{"formula": "OH-terminated α-quartz SiO2(0001) (geminal silanols, 9.7 OH/nm²)", "case": "etch step (*O)2Si(OH)2 + H2O(g) + H2O(g) → (*O)Si(OH)3 + *OH + H2O(g) (H2O breaking the Si-O back bond, with a second H2O as the proton's relay), 1.44 nm² slab model", "xc": "HSE06-D3(BJ)//r2SCAN+rVV10", "calculated gap between the highest occupied and lowest unoccupied levels of the thin slab before reaction, including surface states [eV]": 7.64, "pre-reaction highest occupied energy level of the slab with respect to vacuum [eV]": -9.30, "position of the slab's lowest empty level prior to reaction, with the vacuum level set to zero [eV]": -1.66, "calculated thin-slab E_gap incl. surface states after reaction and desorption of any volatile product [eV]": 7.55, "E_HOMO − E_vac of the slab (after the step, any gaseous product desorbed) [eV]": -9.15, "lowest unoccupied energy level of the slab relative to vacuum after the reaction step and removal of any gaseous product [eV]": -1.60}
{"formula": "Cl-saturated Si(001)-(2×1) surface", "case": "reaction BH3(g) + Cl* → BH2* + HCl(g) (exchange with a surface group; the two bonds swap partners) at a surface Si atom, lateral cell size 2.36 nm²", "xc": "HSE06-D3(BJ)//r2SCAN+rVV10", "remark": "its k-points omit Γ, so the gap may be too wide", "calculated gap between the highest occupied and lowest unoccupied levels of the unreacted thin slab (surface states included) [eV]": 2.29, "vacuum-aligned highest occupied eigenvalue of the initial slab [eV]": -6.68, "slab ε_LUMO referenced to the vacuum level (before reaction) [eV]": -4.40, "calculated band gap Eg of the thin slab with surface states at the transition-state geometry [eV]": 2.26, "calculated E_gap (thin slab, incl. surface states, after reaction, any gas product removed) [eV]": 2.29, "energy of the slab's highest occupied state with respect to vacuum after reaction and desorption of any gaseous byproduct [eV]": -6.62}